{"formula": "Tl2FeF6", "sg": "P-1", "xc": "r²SCAN+U", "net spin moment [μB per atom]": 0.46}
{"formula": "Co3PdSb12", "sg": "R-3, #148", "xc": "r2SCAN", "net spin moment [μB per atom]": 0.05}
{"formula": "Rb3Ca4F12", "sg": "Im-3, #204", "xc": "r2SCAN", "net spin moment [μB per atom]": 0.05}
{"formula": "BaNiScTe3", "sg": "C2/m", "xc": "r²SCAN+rVV10", "net spin moment [μB per atom]": 0.00}